DFT results

- NbZrAg (I4mm, #107): r2SCAN meta-GGA volume 19 Å3/atom
- SnTaNbO6 (Cm, #8), +1% biaxial strain parallel to (001): OFR2 calculated band-gap energy 1.9 eV
- rhombohedral LaCuO3, -1.2% uniaxial deformation along [11-20]: MS2 DOS near EF (about ±0.2 eV) 0.255 states/eV per atom
- ScTaO4 (I41/amd): DFT (PBEsol) lowest zone-centre optic mode frequency (negative when imaginary) -75.56 cm^-1